Calculated properties

## gaseous SiH3(CH2SiMe3)⁺, doublet, cation of: (trimethylsilylmethyl)silane
ωB97X-D3(BJ) results
largest H-Si-H angle (at the central atom): 114 degrees